{"compound": "2H-tin(IV) sulfide", "space_group": "P-3m1", "system": "Er replacing Sn, growth conditions most conducive to defect formation", "method": "r2SCAN+rVV10 with HSE06 band edges", "E_form at the VBM (q = +1) [eV]": 1.86, "E_form at the VBM (q = 0) [eV]": 1.88, "E_form at the VBM (q = -1) [eV]": 2.43}
{"compound": "AgCuZnSiTe₄", "space_group": "I-4", "system": "Li_Zn, in the growth regime where the defect forms most readily", "method": "r2SCAN+rVV10 with HSE06 band edges", "E_form at the VBM (q = 0) [eV]": 0.28, "E_form at the VBM (q = -1) [eV]": 0.32}
{"compound": "C₉H₇NO₄Zn", "space_group": "C2/c", "system": "F_O, at (0.06, 0.1, 0.57), Wyckoff 8f, μ_i from equilibrium with the crystal's decomposition phases", "method": "r2SCAN+rVV10 with HSE06 band edges", "E_form at the VBM (q = +1) [eV]": -0.69, "E_form at the VBM (q = 0) [eV]": 2.34, "E_form at the VBM (q = -1) [eV]": 6.75, "E_form at the VBM (q = -2) [eV]": 12.29}
{"compound": "Cu₂HgGeSe₂S₂", "space_group": "C2", "system": "Mg_Cu, in the growth regime where the defect forms most readily", "method": "r2SCAN with HSE06 band edges", "E_form at the VBM (q = +1) [eV]": -0.04, "E_form at the VBM (q = 0) [eV]": 0.71}